Calculated properties

crystal, theory, log10 of the holes per cm³, log10 of the compensating charge per cm³, supersaturation [eV]
cadmium-doped GaSe (10^17.3 cm⁻³) codoped with tellurium (10^19.5 cm⁻³) and grown at T = 750 °C with anion share 0.85, VASP (PBEsol with hybrid band edges), 16.15, 16.85, -0.110